Formula, Symmetry, Case, experimental value, Method, Remark, Result
tetragonal cesium cadmium zirconium oxide Cs2CdZrO4, I-4, -, -, AK13, -, average electronic part of the relative permittivity 3.054; long-wavelength refractive index n∞ averaged over polarisation directions 1.747; Δn (ne − no) -0.049
LiPbBr3, P21/m, -, -, DFT-PBEsol, -, average electronic part of the relative permittivity 4.045; long-wavelength refractive index n∞ averaged over polarisation directions 2.011
cubic FrCsKLaI6, F-43m, -, -, DFT (r2SCAN), -, average electronic part of the relative permittivity 2.999; long-wavelength refractive index n∞ averaged over polarisation directions 1.732; Δn (ne − no) 0.000
tetragonal Zn5S4Te, I-4, -, -, DFT-PBEsol, -, average electronic part of the relative permittivity 6.778; long-wavelength refractive index n∞ averaged over polarisation directions 2.603; Δn (ne − no) -0.009
monoclinic Lu3AlC2F4, Cm, with the lattice vectors of Lu3ScC2F4, -, r²SCAN+D3(BJ), -, average electronic part of the relative permittivity 4.835; long-wavelength refractive index n∞ averaged over polarisation directions 2.199
AgVF6, C2/m, +2% uniaxial strain along [010], -, DFT-PBEsol, doubtful, average electronic part of the relative permittivity 4.478; long-wavelength refractive index n∞ averaged over polarisation directions 2.116
monoclinic MgZnSSe, Cc, -, -, SG4, -, average electronic part of the relative permittivity 5.446; long-wavelength refractive index n∞ averaged over polarisation directions 2.334
monoclinic BaSrScNbO6, Cm, +0.5% equibiaxial strain in (001), -, DFT (r2SCAN), -, average electronic part of the relative permittivity 4.632; long-wavelength refractive index n∞ averaged over polarisation directions 2.152
tetragonal Cs2SI4Br2, I4/mmm, -, -, DFT (r2SCAN), doubtful, average electronic part of the relative permittivity 5.535; long-wavelength refractive index n∞ averaged over polarisation directions 2.353
AgAcPb2Se4, I4/mmm, -, -, DFT (r2SCAN), doubtful, average electronic part of the relative permittivity 11.81; long-wavelength refractive index n∞ averaged over polarisation directions 3.436
hexagonal rubidium tantalum selenide RbTaSe2, P-6m2, -, -, DFT-PBEsol, doubtful, average electronic part of the relative permittivity 12.34; long-wavelength refractive index n∞ averaged over polarisation directions 3.513
KCdCl2Br, P4/mmm, -, -, DFT (r2SCAN), -, average electronic part of the relative permittivity 3.131; long-wavelength refractive index n∞ averaged over polarisation directions 1.769; Δn (ne − no) 0.054
Cs2AuAs, Cmcm, "+1.5% biaxial strain in the (001) plane, other dimensions held", -, DFT (r2SCAN), doubtful, average electronic part of the relative permittivity 6.256; long-wavelength refractive index n∞ averaged over polarisation directions 2.501
orthorhombic Mg4Bi2AsPO12, Amm2, -, -, DFT-PBEsol, -, average electronic part of the relative permittivity 3.643; long-wavelength refractive index n∞ averaged over polarisation directions 1.909
AlHBr, Immm, on the lattice of TlHBr, -, GAM, -, average electronic part of the relative permittivity 3.648; long-wavelength refractive index n∞ averaged over polarisation directions 1.910
triclinic InAu2AsS4, P1, -, -, DFT (r2SCAN), doubtful: this method may have relaxed the cell to another structure than the given one, average electronic part of the relative permittivity 6.598
Ca4Ga6O13, I-43m, -, -, DFT-PBEsol, -, average electronic part of the relative permittivity 3.102; long-wavelength refractive index n∞ averaged over polarisation directions 1.761; Δn (ne − no) 0.000
monoclinic Ba2SiGeSe6, C2, -, -, DFT-PBEsol, doubtful, average electronic part of the relative permittivity 7.119; long-wavelength refractive index n∞ averaged over polarisation directions 2.668
orthorhombic Hf2PbSiO8, Cmm2, -, -, DFT-PBEsol, doubtful, average electronic part of the relative permittivity 5.420; long-wavelength refractive index n∞ averaged over polarisation directions 2.328
hexagonal Li6SbAs, P-6m2, 1:1 superlattice, -, DFT-PBEsol, -, average electronic part of the relative permittivity 8.044; long-wavelength refractive index n∞ averaged over polarisation directions 2.836
monoclinic AlGa2PO7, Cm, -, -, r²SCAN+D4, -, average electronic part of the relative permittivity 3.052; long-wavelength refractive index n∞ averaged over polarisation directions 1.747
orthorhombic Ba3SrH4N4, Imm2, -, -, DFT-PBEsol, doubtful, average electronic part of the relative permittivity 4.770; long-wavelength refractive index n∞ averaged over polarisation directions 2.184
monoclinic barium strontium magnesium phosphide BaSrMgP2, Cm, -, -, DFT (r2SCAN), -, average electronic part of the relative permittivity 7.199; long-wavelength refractive index n∞ averaged over polarisation directions 2.683
cubic strontium calcium indium oxide SrCaIn4O8, F-43m, -, -, BLYP, -, average electronic part of the relative permittivity 3.921; long-wavelength refractive index n∞ averaged over polarisation directions 1.980; Δn (ne − no) 0.000
NiAs-type BaO, P63/mmc, -, "BaO (Fm-3m): electronic permittivity 3.9 (square of refractive index), refractive index 1.98 (at 589 nm, made by fusion)", DFT (r2SCAN), -, average electronic part of the relative permittivity 4.179; long-wavelength refractive index n∞ averaged over polarisation directions 2.044; Δn (ne − no) 0.046
monoclinic MgCdZn2TeSe3, Cm, [010]–[001] shear strain: +2.25%, -, r²SCAN+D3(BJ), -, average electronic part of the relative permittivity 6.126; long-wavelength refractive index n∞ averaged over polarisation directions 2.475
triclinic NaAlSnTeSe3, P1, -, -, DFT-PBEsol, -, average electronic part of the relative permittivity 6.422; long-wavelength refractive index n∞ averaged over polarisation directions 2.534
cubic cesium potassium rubidium telluride Cs4K3RbTe4, P-43m, -, -, DFT (r2SCAN), -, average electronic part of the relative permittivity 3.270; long-wavelength refractive index n∞ averaged over polarisation directions 1.808; Δn (ne − no) 0.000
monoclinic Rb3Bi3Te2SSe3, Cm, -, -, r²SCAN+D3(BJ)-ATM, -, average electronic part of the relative permittivity 8.465; long-wavelength refractive index n∞ averaged over polarisation directions 2.909
rhombohedral cesium lead oxide Cs2Pb2O3, R-3m, -, -, DFT (LDA), doubtful, average electronic part of the relative permittivity 5.122; long-wavelength refractive index n∞ averaged over polarisation directions 2.263
PbGe3Si2N8, R-3m, -, -, DFT-PBEsol, doubtful, average electronic part of the relative permittivity 7.185; lattice thermal conductivity (κxx + κyy + κzz)/3 at 300 K 14.09 W/m·K; in-plane (⊥ c) lattice thermal conductivity at 300 K 12.38 W/m·K; c-axis lattice thermal conductivity at 300 K 17.52 W/m·K; average lattice thermal conductivity of the isotopically pure crystal at 300 K 14.37 W/m·K; long-wavelength refractive index n∞ averaged over polarisation directions 2.681
orthorhombic Pb2Cd3SSe4, Imm2, -, -, DFT-PBEsol, doubtful, average electronic part of the relative permittivity 12.61; long-wavelength refractive index n∞ averaged over polarisation directions 3.550